Simulation summary

We ran AM05 on SnTiS4 in P-3m1 (remark: doubtful: the gap is so narrow that the bands may be inverted) and found that its conduction-band effective mass is 0.63 m₀. We ran r2SCAN+rVV10 on InGaAl2O6 in Cm (+1% equibiaxial strain in (001)) and found that its conduction-band effective mass is 0.30 m₀. We ran PBE on SnSi3O8 in Pmm2 (uniaxial strain ∥ [001]: -2%) and found that its conduction-band effective mass is 0.35 m₀. When beta-Y2Si2O7 in C2/m (+0.8% biaxial strain in the (100) plane) is calculated with PBE, the conduction-band effective mass is 0.52 m₀.